formula	space group	case	functional	remark	result
Ti4MnSe8	I-4m2	neutral Mn-on-Ti antisite, 26-atom cell	PBEsol	-	density of states within about 0.4 eV of the Fermi level 0.545 states/eV per atom; spin polarisation near the Fermi level 1.07 %; net spin moment of the cell 11.18 μB; largest spin moment on one atom 3.963 μB
RuPdGa2	No. 225	(110) surface, 6.4 Å thick layer	PBEsol	-	surface energy 1.43 J/m2
RuSn2	No. 140	-	OFR2	-	density of states within about 0.4 eV of the Fermi level 0.655 states/eV per atom
ordered Ba0.2Ca0.8Te	No. 12	-	HSE06	-	lattice constant a 15.28 Å; lattice constant b 4.602 Å; lattice constant c 11.31 Å; density 4.489 g/cm³; mean distance to the nearest neighbour 3.194 Å; β of the conventional cell 119.5 °
Ir2Cu3Al3	P3m1	neutral Al vacancy (9-fold site), 32-atom cell	r2SCAN	-	density of states within about 0.4 eV of the Fermi level 0.338 states/eV per atom
Ti2Ga5	No. 127	(100) surface, 18.1 Å thick layer	r2SCAN	-	mean distance to the nearest neighbour 2.671 Å; distance between the film's outermost nuclei 17.23 Å; shortest distance between two atoms 2.470 Å
Pd5Sn	No. 155	-	r²SCAN+SOC	-	volume 15.6 Å³/atom
La2FeZnC	No. 123	Ni on the Zn site, substitution level 1/6	PBEsol	-	substitution energy 0.49 eV
ordered Zr0.5Ti0.5Te2	No. 10	Bi on the Zr site, substitution level 1/4	HSE03	-	density of states within about 0.4 eV of the Fermi level 0.214 states/eV per atom
LiGdO2	No. 62	-	PBEsol+SOC	-	net magnetic moment 1.74 μB/atom
Cs4RuO4	I4/m	(100) surface, 12.8 Å film	HISS	not the ground state	ionization energy 3.07 eV
Au2Ag3	No. 166	-	HSE06	doubtful: it includes the strain energy of another functional's geometry	formation energy -0.04 eV/atom